Computed values

Compound, System, Theory, Remark, ¹⁷O quadrupole coupling C_Q (eQV_zz/h) [MHz], Electric field gradient asymmetry parameter
amorphous InGaZnO4 with a low mass density of 4.75 g cm⁻³, "O atom (bonded to 2 Ga and 1 Zn; 2.98 Å from the defect) at an O vacancy (charge 0; the missing O was bonded to 2 In and 1 Ga; nearest metals Ga at 1.4 Å, In at 1.7 Å, In at 2.3 Å, Ga at 3.3 Å and Zn at 3.8 Å)", r2SCAN, such values missed their lab check; a learned potential made the glass, 5.48, 0.46